DFT results

When Nb6PtAg (Pm-3, no. 200) is calculated with r2SCAN, the interband part of Im ε(ω) at a photon energy of 3 eV is 16 and the interband part of Im ε(ω) at a photon energy of 5 eV is 10.

When CaGe2As2 (P42mc, no. 105) is calculated with r2SCAN, the Ca 3d PDOS at EF (states/eV/Ca atom) is 0.018, the Ge 4s PDOS at EF (states/eV/Ge atom) is 0.011, the Ge 4p PDOS at EF (states/eV/Ge atom) is 0.010, the As 4s PDOS at EF (states/eV/As atom) is 0.001 and the As 4p PDOS at EF (states/eV/As atom) is 0.010.

We ran HSE06 on KAgOsBr6 (P312, no. 149) and found that its calculated energy band gap is 1.18 eV.

We ran r2SCAN on LaGa2AlS6 (C2/c, no. 15) and found that its lanthanum 5d occupation number per atom is 1.6, its lanthanum 4f occupation number per atom is 0.2, its La 4f-band center vs. VBM (occupied states) is -1.55 eV, its gallium 4s occupation number per atom is 0.9, its Ga 4s-band center vs. VBM (occupied states) is -7.53 eV and its gallium 4p occupation number per atom is 1.6.

When Ta5Nb4Ir (P4/mmm) is calculated with r2SCAN, the mean Bader basin volume V_Bader of Ta is 17.5 Å³, the mean Bader basin volume V_Bader of Nb is 16.9 Å³ and the mean Bader basin volume V_Bader of Ir is 21.1 Å³.

When K4Au2IBr (P2/m, no. 10) is calculated with r²SCAN+rVV10, the effective electron mass in the b direction is 0.37 mₑ, the me* at 2° from a is 0.49 mₑ and the effective mass of electrons at an angle of 2° to the normal of the ab plane is 0.99 mₑ.

When CoIr3 (P63/mmc, no. 194) is calculated with r2SCAN, the on-site magnetic moment m_Co is 2.16 μ_B and the on-site magnetic moment m_Ir is 0.47 μ_B.

When Ca3Er2PuN6 (C2/m, no. 12) is calculated with r2SCAN, the effective mass of electrons is 6.00 mₑ.

When CaYRh2Zn (Imm2, no. 44) is calculated with r2SCAN, the L* (CIELAB colour) is 75, the CIELAB red-green coordinate a* is 1, the yellowness (b*) is 4 and the chroma in the CIE L*a*b* colour space is 4.

When AgGe3Te4 (Pm, no. 6) is calculated with r²SCAN+rVV10, the bare Drude plasma energy is 3.74 eV, the lowest unscreened intraband plasma energy over electric-field directions is 3.43 eV, the lowest plasmon excitation energy is 16.39 eV, the total solar absorptance of an opaque surface is 39 %, the luminous transmittance of a 10 nm thick film is 12 % and the bandwidth of hyperbolic dispersion is 0.00 eV.

We ran r2SCAN on Na4CuAgAs2 (C2/m, no. 12) and found that its effective mass of electrons is 0.37 mₑ.

When C13H16O4S2 (P21, no. 4) is calculated with r²SCAN+rVV10 shifted to the HSE06 gap, the long-wavelength refractive index is 1.70, the high-frequency dielectric constant is 2.89, the refractive index at a wavelength of 589 nm is 1.73, the long-wavelength Δn is 0.159, the Δn(589 nm) is 0.179 and the constringence is 33.

When Hg(NH2)Cl (Pmma, no. 51) is calculated with r²SCAN+rVV10, the mercury 5d occupation number per atom is 9.8, the Hg 5d-band center vs. VBM (occupied states) is -5.55 eV, the nitrogen 2p occupation number per atom is 4.4, the N 2p-band center vs. VBM (occupied states) is -5.06 eV, the hydrogen 1s occupation number per atom is 0.4 and the H 1s-band center vs. VBM (occupied states) is -6.57 eV.

When Y3PdSe2 (Fddd) is calculated with r2SCAN, the formation enthalpy is -1.62 eV atom⁻¹.

We ran r2SCAN on SrCuCr2O8 (P-1, no. 2) and found that its electron effective mass at 2° from the b axis is 4.7 mₑ and its CB effective mass me* at 7° from the a* direction is 41 mₑ.

When C6H6N9Na3O3 (P-62c, no. 190) is calculated with HSE06, the calculated direct gap Eg^dir is 5.09 eV and the calculated energy gap including spin-orbit interaction is 5.09 eV.